DFT results

compound, space group, system, theory, remark, ΔE_sub [eV]
Ti3Nb2C2N3, I4/mmm, "O-for-N substitution (next to 2 Nb and 4 Ti), 1 in every 15 substituted", HSE, doubtful: it includes the strain energy of another functional's geometry, -1.82
ordered In0.5Al0.5P0.25Sb0.75, P1, "Ge-for-Sb substitution (site 2 of 3), 1 in every 12 substituted", r2SCAN+SOC, doubtful: it includes the strain energy of another functional's geometry, 0.86